DFT results

Within DFT-PBEsol, the Zn4SSe2Te (11-20) surface in R3m, no. 160 (d_slab = 8.0 Å) is found to have an EA of 3.68 eV.
O_N (site 6 of 7) in Cr3Ti3HfN7 in I4mm, no. 107 (7.14% O doping) was studied in MGGAC (remark: not the ground state), where its near-Fermi-level density of states (DOS, window half-width ≈ 0.4 eV) equals 0.346 states/eV per atom, its electron spin polarization in an energy window around E_F equals 6.03 %, its cell spin magnetic moment equals 16.57 Bohr magnetons and its largest local spin magnetic moment μ_spin equals 2.980 Bohr magnetons.